Calculated properties

AgHfZn14 (space group Amm2), neutral zinc vacancy (VZn) (next to 14 Zn), 32 atoms/cell / v2-sregTM / DOS within ~0.4 eV of EF 0.303 states/eV per atom
CGeSi2 (space group Pm), neutral silicon vacancy (VSi) (site 3 of 8), 32 atoms/cell / PBEsol (remark: doubtful: it relaxed to a cell whose proportions differ from the given one's by over 8%) / DOS within ~0.4 eV of EF 0.187 states/eV per atom
C2InNb4Si (space group P-6m2) / PBEsol / DOS within ~0.4 eV of EF 0.441 states/eV per atom
CN4NbW4 (space group P3m1) / PBEsol / DOS within ~0.4 eV of EF 0.377 states/eV per atom
Co7Ge6Ti4 (space group Im-3m), tin substituting for cobalt (SnCo) (6-fold site), site fraction 1/14 / WC / DOS within ~0.4 eV of EF 0.928 states/eV per atom / largest on-site spin moment 0.000 μB
CuInMg4 (space group C2/c) / r2SCAN / DOS within ~0.4 eV of EF 0.353 states/eV per atom
Al2Hf3Nb (space group P-3m1), vanadium substituting for hafnium (11-fold site), site fraction 1/18 / HSE06 / DOS within ~0.4 eV of EF 0.599 states/eV per atom
CNNbTa (space group P3m1), neutral carbon vacancy (VC) (site 3 of 3), 48 atoms/cell / HSE12s / DOS within ~0.4 eV of EF 0.314 states/eV per atom
VPd2Ag (space group P4/mmm), Cu substituting for Pd, 1 in 16 / rVV10 / DOS within ~0.4 eV of EF 0.861 states/eV per atom
Hf5In3 (space group P63/mcm), W substituting for Hf (8-fold site), 1 in 20 / BLYP / DOS within ~0.4 eV of EF 0.830 states/eV per atom
Heusler Co2FeSi, iridium substituting for cobalt (IrCo), site fraction 1/16 / LDA / DOS within ~0.4 eV of EF 1.232 states/eV per atom / spin polarization near the Fermi level -65.02 % / net spin magnetic moment per cell 39.11 μB / largest on-site spin moment 2.591 μB
NbRh5Si (space group P4/mmm), neutral nitrogen in an interstitial position (N_{i}), 28 atoms/cell / HSE06 / DOS within ~0.4 eV of EF 0.475 states/eV per atom